zirconium titanium telluride (ZrTi4Te8) [R-3m]
functional: r2SCAN+rVV10
heat of formation: -0.8 eV per atom

tantalum copper boride (Ta4CuB) [P4/mcc]
functional: r2SCAN meta-GGA
heat of formation: -0.3 eV per atom

copper gallium chloride (CuGa2Cl8) [P21/c]
functional: r2SCAN+U+rVV10
heat of formation: -1.1 eV per atom

Ag3SbSe4 [I-42m]
functional: r2SCAN+rVV10
heat of formation: -0.1 eV per atom

Sr4As [Pm-3m]
functional: r2SCAN+rVV10
heat of formation: -0.6 eV per atom

Y2S2BrCl [Pmm2]
functional: r2SCAN+rVV10
heat of formation: -2.4 eV per atom

TlNpWO6 [Cm]
functional: r2SCAN+U
heat of formation: -2.4 eV per atom

CsRb3Zn2Pb2 intermetallic [Pm]
functional: r2SCAN meta-GGA
heat of formation: -0.2 eV per atom

Ba2MnPt4Sn3 intermetallic [P-4m2]
functional: r2SCAN meta-GGA
heat of formation: -0.8 eV per atom

Ca2YIn2 intermetallic [P4/mbm]
functional: r2SCAN meta-GGA
heat of formation: -0.4 eV per atom

C16H14N2O2S [P-1]
functional: r2SCAN+rVV10
heat of formation: -0.1 eV per atom

LaIn2GaI6 [R3]
functional: r2SCAN+rVV10
heat of formation: -0.9 eV per atom